First-principles data

ScTi3Sb2 (I4mm)
functional: r²SCAN
logarithmic derivative of the magnetic moment with respect to volume: 4.07
B: 91.9 GPa

rhombohedral NiMnF₆ (R3̄)
functional: r²SCAN+U
3d orbital population per Ni atom (occupied states): 8.1
occupied Ni 3d band centre relative to the VBM: -1.48 eV
3d orbital population per Mn atom (occupied states): 4.6
occupied Mn 3d band centre relative to the VBM: -4.04 eV
2p orbital population per F atom (occupied states): 5.6
occupied F 2p band centre relative to the VBM: -2.79 eV

trigonal TlInSnCl₆ (P312)
functional: r²SCAN+rVV10
electron effective mass: 0.97 mₑ

hexagonal Y₂TeSe (P6₃/mmc)
functional: r²SCAN+rVV10
bulk modulus K: 78 GPa

cubic CoIrZnAl (F4̄3m)
functional: r²SCAN
shortest Co–Al distance: 2.55 angstrom
shortest Co–Zn distance: 2.55 angstrom
shortest Ir–Zn distance: 2.55 angstrom

rhombohedral Fe₆Pd₁₂Cu (R3̄)
functional: r²SCAN
DOS at the Fermi level: 0.61 per eV per atom

tetragonal Sc₅Rh₄Pd (P4/mmm)
functional: r²SCAN
bulk resistivity times mean free path along the axis where the product is largest: 24.7 ×10⁻¹⁶ Ω m²

rhombohedral Na₃MgIn₃Cl₈ (R3̄m)
functional: r²SCAN+rVV10
electron effective mass: 0.64 mₑ

monoclinic MgNiIn (P2₁/m)
functional: r²SCAN
plasma frequency: 4.73 eV
root-mean-square Fermi velocity: 6.42 ×10⁵ m/s
ρ_0λ product: 14.7 ×10⁻¹⁶ Ω m²
lowest free-carrier plasma energy: 3.79 eV
max. plasma freq.: 5.38 eV
ρλ along the most favorable axis: 11.6 ×10⁻¹⁶ Ω m²

rhombohedral Hg₂NiTeO₆ (R3̄)
functional: HSE06
calculated E_g (direct): 1.83 eV
bandgap calculated with spin–orbit coupling (SOC): 1.76 eV

hexagonal LuScO₃ (P6₃/mmc)
functional: r²SCAN
electron density-of-states effective mass: 4.1 mₑ
N_C (300 K): 2e+20 per cm³
energy separation between the two lowest conduction bands: 0.00 eV
hole mass: 1.4 mₑ
m_dh*: 1.6 mₑ
N_v at 300 K: 5.3e+19 per cm³

monoclinic C₃H₅ClN₂O (P2₁/c)
functional: r²SCAN
r2SCAN band gap without spin-orbit coupling: 4.72 eV

rhombohedral HgCd₄Te₅ (R3m)
functional: r²SCAN+rVV10
mean Bader atomic volume of mercury: 29.9 Å^3
mean Bader atomic volume of cadmium: 24.6 Å^3
mean Bader atomic volume of tellurium: 43.6 Å^3

triclinic Ba₂YGaS₅ (P1̄)
functional: r²SCAN+rVV10
effective electron mass along a direction 2° from [010]: 0.37 mₑ
m_n* at 9° to the bc-plane normal: 0.65 mₑ
m_e* at 10° from the ab-plane normal: 1.2 mₑ

FeCoRh2 (I-4m2)
functional: r²SCAN
L* value: 85
a*: -1
b*: 0.00
chroma C*: 1

orthorhombic Ag₃AuIn₂ (Cmmm)
functional: r²SCAN
mean Bader atomic volume of silver: 18.3 Å^3
mean Bader atomic volume of gold: 21.6 Å^3
mean Bader atomic volume of indium: 18.8 Å^3

orthorhombic Sc₄O₄Se₃ (Amm2)
functional: r²SCAN
avg. Bader charge (Sc): 2.02 e
avg. Bader charge (O): -1.36 e
avg. Bader charge (Se): -0.88 e

orthorhombic BaYCuSi₃ (Fmmm)
functional: r²SCAN
interband ε_2 averaged over 800–2500 nm: 14

ZrNbTe3 (C2/m)
functional: HSE06
bandgap calculated with spin–orbit coupling (SOC): 0.00 eV

tetragonal TaNb₂Ge (I4̄)
functional: r²SCAN
real part of the relative permittivity at 633 nm: 1.4
imaginary permittivity ε″ at 633 nm: 25

trigonal AgPd₂O₃ (P3̄m1)
functional: r²SCAN
shortest Pd–O distance: 2.01 angstrom
shortest Ag–O distance: 2.47 angstrom

triclinic YHgTe₂ (P1̄)
functional: r²SCAN+rVV10
E_form: -1.1 eV atom⁻¹

tetragonal Fe₅Rh₄Ir (P4/mmm)
functional: r²SCAN
ε_2^inter(0.5 eV): 17
ε_2^inter(0.75 eV): 17
ε_2^inter(1 eV): 22
ε_2^inter(1.25 eV): 20
ε_2^inter(1.5 eV): 22
ε_2^inter(2 eV): 23

triclinic Bi₂MnGaO₆ (P1)
functional: r²SCAN+U
energy above hull (E_hull): 48 meV/atom
density: 8.54 g/cm3
formation enthalpy with spin-orbit coupling: -1.607 eV atom⁻¹

tetragonal Y₃Sb₂As (I4/mmm)
functional: r²SCAN+rVV10
As quadrupolar coupling constant C_Q (absolute value): 24.9 MHz
highest As NQR frequency: 12.4 MHz

monoclinic Rb₂SrZn₂Se₄ (C2/m)
functional: r²SCAN+rVV10
avg. Bader charge (Rb): 0.80 e
avg. Bader charge (Sr): 1.48 e
avg. Bader charge (Zn): 0.76 e
avg. Bader charge (Se): -1.15 e

orthorhombic K₂Na₂Sb₂F₁₀·3H₂O (Cmcm)
functional: r²SCAN
electron density-of-states effective mass: 2.2 mₑ
N_C (300 K): 8.4e+19 per cm³
energy separation between the two lowest conduction bands: 0.00 eV
hole mass: 9.0 mₑ
m_dh*: 11 mₑ
N_v at 300 K: 9.7e+20 per cm³

Li14MgSi4 (I-42d)
functional: r²SCAN
avg. Bader charge (Li): 0.84 e
avg. Bader charge (Mg): 1.43 e
avg. Bader charge (Si): -3.31 e

monoclinic Tl₂ThI₂Br₄ (C2/m)
functional: r²SCAN+rVV10
m_h at 23° to the (100) plane normal: 1.5 mₑ
m_h* at 13° from [101̄]: 2.1 mₑ
hole effective mass along b: 5.5 mₑ

rhombohedral Fe₄Co₈Ga₃Si (R3̄m)
functional: r²SCAN
cell volume per atom: 11 Å³/atom

tetragonal Ca₂Pt₃CuGa₄ (P4̄m2)
functional: r²SCAN
Cu quadrupolar coupling constant C_Q (absolute value): 18.9 MHz
highest Cu NQR frequency: 9.43 MHz

Ni4Cu5 (I4/mmm)
functional: r²SCAN
net spin moment: 0.2 Bohr magnetons per atom